- ordered In0.8Ga0.2As (space group I-4): PET-MAD-S 1.6 (machine-learned potential) shear modulus (Hill average) 27.96 GPa, Young's modulus (Hill average) 71.99 GPa, elastic constant C11 86.87 GPa, elastic constant C12 37.18 GPa, elastic constant C13 44.75 GPa, elastic constant C33 80.53 GPa
- LiSrBi (space group Pnma), neutral Bi_Sr defect, relative to the pure elements, supercell of 24 atoms: optB88-vdW (remark: doubtful: it includes the strain energy of another functional's geometry) formation energy 2.61 eV
- Ta5Mo4Pt(110) (space group P4/mmm), thickness t = 9.1 Å: r²SCAN mean distance to the nearest neighbour 2.694 Å, distance between the film's outermost nuclei 6.788 Å, shortest distance between two atoms 2.650 Å
- Cu3In2 (space group P-3m1), neutral V_In defect, 45-atom host supercell: r²SCAN+D3(BJ)-ATM+SOC (remark: doubtful) density of states within about 0.4 eV of the Fermi level 0.240 states/eV per atom
- MgScPtAu (space group F-43m): MACE-MPA-0 (machine-learned potential) lowest optical phonon at the zone centre (negative if imaginary) 62.56 cm⁻¹
- Ta2NbSe12I (space group P-421c): PBEsol mean electron effective mass 0.85 m_e
- Mg4RhAu2Ag (space group R-3m): r²SCAN lattice constant a 4.546 Å, lattice constant c 22.46 Å
- In2GaPSb2 (space group I-4m2), (100) surface, 4.4 Å film: mBEEF (remark: doubtful: it includes the strain energy of another functional's geometry) surface energy 0.40 J/m2
- Ba2Cu2O3 (space group C2/m), (100) surface, 19.4 Å film: r²SCAN surface energy 0.55 J/m2
- ZrZnInAl (space group Pmmm), Mg substituting for In, 1 in 8: HSE06 (remark: doubtful) substitution energy 0.03 eV
- NiAs-type NbS(10-10), thickness t = 16.9 Å: LDA work function 4.45 eV
- Y8C3N (space group R-3m), neutral V_Y defect (next to 2 C and 1 N), 24-atom host supercell: LDA density of states within about 0.4 eV of the Fermi level 0.838 states/eV per atom
- ordered Cs0.2K0.8H(100) (space group C2/m), thickness t = 11.7 Å: HSEsol calculated band gap 3.39 eV
- fcc RuH(110), thickness t = 11.2 Å: r²SCAN work function 4.30 eV
- ordered Cd0.5Hg0.125Zn0.375Se (space group Cm), neutral V_Cd defect (site 4 of 4), 32-atom host supercell: PBEsol calculated widest gap near the Fermi level 0.591 eV, calculated gap between filled and empty levels 0.000 eV
- Ag4Cu3 (space group C2/m), (001) surface, 15.1 Å film: r²SCAN+D4 surface energy 1.31 J/m2
- Ca2AuGe2 (space group C2/m), Ti_Ca defect (11-fold site), 1 of 12 replaced: PBEsol density of states within about 0.4 eV of the Fermi level 0.342 states/eV per atom
- Ag3Al(100) (space group C2/m), thickness t = 10.0 Å: PBEsol+D3(BJ) density of states within about 0.2 eV of the Fermi level 0.298 states/eV per atom
- La8As3PS4 (space group R-3m), neutral H_i defect, 32-atom host supercell: r²SCAN largest shift of a host atom 0.144 Å
- Sr2SnO4 (space group Cmce), Mn_Sn defect, 1 of 4 replaced: r²SCAN+rVV10 net spin moment of the cell 3 μB, largest spin moment on one atom 2.638 μB
- MgAl2O4 (space group Cmcm): DD-r²SCANH calculated widest gap near the Fermi level 9.281 eV, calculated gap between filled and empty levels 9.281 eV
- Ba2Mg6Sn3 (space group P31m), Cd substituting for Mg (7-fold site), 1 in 18: WC density of states within about 0.4 eV of the Fermi level 0.355 states/eV per atom
- Mg2LaSi2 (space group P4/mmm), Pb_Si defect, 1 of 16 replaced: LDA density of states within about 0.4 eV of the Fermi level 0.308 states/eV per atom
- Mn3GaC (space group R-3m), Hg_Ga defect, 1 of 7 replaced: r²SCAN+rVV10 (remark: doubtful: it includes the strain energy of another functional's geometry) substitution energy 0.22 eV
- LaY2AlC (space group P4/mmm), neutral Al_La defect, 40-atom host supercell: r²SCAN density of states within about 0.4 eV of the Fermi level 0.447 states/eV per atom
- Eu3B2O6 (space group R-3c), Si_B defect, 1 of 8 replaced: r²SCAN net spin moment of the cell 83 μB, largest spin moment on one atom 6.765 μB
- Na2TeI6 (space group R-3): r²SCAN+D3(BJ) elastic constant C44 5.95 GPa, Poisson's ratio (Hill average) 0.262
- T′-La4Ni3O8, Ge_Ni defect (site 1 of 2), 1 of 6 replaced: AM05 density of states within about 0.4 eV of the Fermi level 0.270 states/eV per atom, spin polarisation near the Fermi level -17.02 %, net spin moment of the cell 1.486 μB, largest spin moment on one atom 0.547 μB
- scheelite-type BaMoO4, Ti_Mo defect, 1 of 4 replaced: HSE06 lattice constant a 5.643 Å, lattice constant c 12.84 Å, mean distance from the doped site to its 4 nearest neighbours 1.830 Å, change in volume per atom 0.977 %
- V3S4 (space group P63/m), Ti_V defect, 1 of 12 replaced: LDA density of states within about 0.4 eV of the Fermi level 0.590 states/eV per atom
- Pd2Te3(10-10) (space group R-3), thickness t = 8.1 Å: r²SCAN work function 4.80 eV
- Ti5Ru6As (space group Immm): MACE-MPA-0 (machine-learned potential) shear modulus (Hill average) 100.6 GPa, Young's modulus (Hill average) 265.0 GPa, Poisson's ratio (Hill average) 0.317, longitudinal speed of sound in a polycrystal 6.492 km/s, transverse speed of sound in a polycrystal 3.361 km/s, elastic Debye temperature 461.4 K